DFT results

* Si(100)-p(2×2) + 8.5 Cl/nm², adsorbed on the bare buckled-dimer surface, cell area 1.18 nm²: r2SCAN+rVV10 (remark: a rebuilt layer, which a real surface needn't reach; from a provisional projection) average Cl–Si ICOHP of added Cl bonded to 1 Si -7.22 eV, ICOBI-derived mean bond order of Cl–Si bonds formed by added Cl having 1 Si in the first coordination shell 0.90